First-principles data

Task: estimate the HSE result for the (110) Pt3Ni7 surface (space group Pmm2, No. 25) (thickness t = 6.3 Å).
Answer: calculated band gap 0.00 eV

Q: What does SG4 give for a neutral Ti vacancy (V(Ti)) in Zr2TiAu (space group P4/mmm, No. 123) (32-atom supercell, referenced to the pure elements) (remark: doubtful: it includes the strain energy of another functional's geometry)?
A: The formation energy is 2.76 eV.

Task: estimate the HISS+SOC result for the (10-10) YSeF surface (space group P6_3/mmc, No. 194) (thickness t = 7.0 Å) (remark: doubtful: it includes the strain energy of another functional's geometry).
Answer: E_surf 0.81 J m⁻²

Task: estimate the rVV10 result for a sheet of AlPSiS (space group P3m1) (3 layers).
Answer: calculated smallest direct gap 1.020 eV

Task: estimate the GW (G₀W₀@r2SCAN) result for Zn5SeTe4 (space group Cm).
Answer: calculated largest gap near E_F 2.197 eV and calculated occupied-unoccupied gap 2.197 eV

Task: estimate the BEEF-vdW result for IrZnIn2 (space group P6_3/mmc, No. 194) (remark: doubtful: it includes the strain energy of another functional's geometry).
Answer: E_form -0.09 eV/atom

Q: What does GGA-PBEsol give for the (110) Hf3Zr2CN4 surface (space group I4mm, No. 107) (thickness t = 6.8 Å)?
A: The average nearest-neighbor distance is 2.197 Å, the z_max − z_min of the slab's atomic positions is 4.784 Å and the shortest nearest-neighbor distance is 2.111 Å.

Task: estimate the HSE result for neutral H at an interstitial site (H(i)) in KAcCl4 (space group P4/mmm, No. 123) (24-atom supercell).
Answer: calculated largest gap near E_F 4.924 eV, calculated occupied-unoccupied gap 4.924 eV and net spin magnetisation per cell 1 μ_B

Q: What does LDA give for CrAl3 (space group I4/mmm, No. 139)?
A: The D(E) averaged from about 0.4 eV below to about 0.4 eV above E_F is 0.514 states/eV per atom and the maximum atom-resolved spin moment is 1.675 μ_B.

Task: estimate the mBEEF result for a neutral Ge vacancy (V(Ge)) (site 1 of 3) in Y2Pt3CuGe4 (space group P-4m2, No. 115) (30-atom supercell).
Answer: D(E) averaged from about 0.4 eV below to about 0.4 eV above E_F 0.423 states/eV per atom

Task: estimate the rVV10 result for a neutral Hf-on-Zr antisite defect (Hf(Zr)) (site 2 of 4) in ordered Hf0.2Zr0.8Se1.4Te0.6 (space group P3m1, No. 156) (45-atom supercell).
Answer: D(E) averaged from about 0.4 eV below to about 0.4 eV above E_F 0.257 states/eV per atom

Task: estimate the WC result for the (101) Sc4AgZn surface (space group P4/mmm, No. 123) (thickness t = 9.4 Å) (remark: doubtful: it includes the strain energy of another functional's geometry).
Answer: E_surf 1.67 J m⁻²

Q: What does r²SCAN give for the (101) Y2ScTe2 surface (space group P4/mbm, No. 127) (thickness t = 12.4 Å)?
A: The work function φ is 3.26 eV.

Task: estimate the r²SCAN result for the (110) Ba3Mg2 surface (space group P4/mmm, No. 123) (thickness t = 12.1 Å).
Answer: average nearest-neighbor distance 3.693 Å, z_max − z_min of the slab's atomic positions 9.498 Å and shortest nearest-neighbor distance 3.570 Å

Q: What does HSE give for the (110) Mg5Ni surface (space group P4/mmm, No. 123) (thickness t = 4.4 Å)?
A: The D(E) averaged from about 0.2 eV below to about 0.2 eV above E_F is 0.460 states/eV per atom.

Q: What does optB88-vdW give for Ga at the In position (Ga(In)) (site 2 of 2) in Mg12RhIn3 (space group P4/mmm, No. 123) (1 out of 6)?
A: The D(E) averaged from about 0.4 eV below to about 0.4 eV above E_F is 0.436 states/eV per atom.

Q: What does rSCAN give for a neutral La vacancy (V(La)) in LaYO3 (space group P3m1, No. 156) (30-atom supercell)?
A: The net spin magnetisation per cell is 3 μ_B and the maximum atom-resolved spin moment is 0.262 μ_B.

Task: estimate the LDA result for Al substituting for Ge in Cr3Ge (space group Pm-3n) (1 in 8).
Answer: D(E) averaged from about 0.4 eV below to about 0.4 eV above E_F 0.716 states/eV per atom

Q: What does HSE give for a neutral Na-on-Pd antisite in a sheet of Na2PdCl6 (36-atom cell)?
A: The electron affinity is 7.94 eV.

Q: What does GFN1-xTB (tight binding) give for Zr2Pt2SSe7 (space group P3m1) (remark: doubtful: it relaxed to a cell whose proportions differ from the given one's by over 8%)?
A: The D(E) averaged from about 0.4 eV below to about 0.4 eV above E_F is 0.986 states/eV per atom.

Task: estimate the PBEsol+DMFT result for HfZrTi2Al3 (space group Amm2, No. 38).
Answer: largest paramagnetic-state d-shell local moment at long times 0.198 μ_B, instantaneous d-shell moment (maximum over sites) 1.639 μ_B and quasiparticle mass renormalization 1.149

Task: estimate the optB88-vdW result for Sc at the Al position (Sc(Al)) (6-fold site) in Pt2Al3 (space group P-3m1, No. 164) (1 out of 18) (remark: doubtful: it includes the strain energy of another functional's geometry).
Answer: substitution energy E_sub -0.07 eV

Q: What does r²SCAN give for the (101) Sr2PdIn2Sn4 surface (space group I4/mmm, No. 139) (thickness t = 11.4 Å)?
A: The D(E) averaged from about 0.2 eV below to about 0.2 eV above E_F is 0.475 states/eV per atom.

Q: What does r²SCAN give for the (100) Na2ZnPH surface (space group P2_1/m, No. 11) (thickness t = 12.0 Å)?
A: The calculated band gap is 1.39 eV.

Q: What does LDA give for the (110) HfFeB4 surface (space group Cmmm, No. 65) (thickness t = 11.1 Å)?
A: The work function φ is 5.56 eV.

Task: estimate the HSE result for the (100) surface of CdSnZn2Te4 (space group I-4) (13.0 Å film) (remark: doubtful: the cells may differ in a second way, such as a distortion that only some of them made, so their differences needn't come from the stated change).
Answer: calculated smallest direct gap 1.359 eV

Task: estimate the LDA+U result for the (010) surface of PbCuF4 (space group C2/m) (11.5 Å film).
Answer: total magnetic moment per atom 0.17 Bohr magnetons per atom

Q: What does r²SCAN give for a neutral Rh-on-Pt antisite (next to 4 Pt and 8 Rh) in Rh3Pt5 (space group C2) (32-atom cell)?
A: The average outward movement of the atoms coordinating the defect site is -0.020 Å and the largest displacement magnitude among host-lattice atoms is 0.025 Å.

Q: What does HSE give for the (100) TiSi surface (space group Cmmm, No. 65) (thickness t = 16.2 Å) (remark: doubtful: it includes the strain energy of another functional's geometry)?
A: The E_surf is 1.70 J m⁻².

Q: What does HSE06+D3 give for an isolated sheet of PdSe6I2 (space group P-1, No. 2) (1 layer thick)?
A: The energy of cleavage is 0.22 J m⁻².

Task: estimate the GGA-PBEsol result for the (100) arsenopyrite-type FeAsTe surface (thickness t = 11.2 Å).
Answer: electron affinity 4.77 eV

Q: What does r²SCAN give for the (110) surface of Co3Pt5 (space group P4/mmm) (7.6 Å film)?
A: The total magnetic moment per atom is 1.01 Bohr magnetons per atom.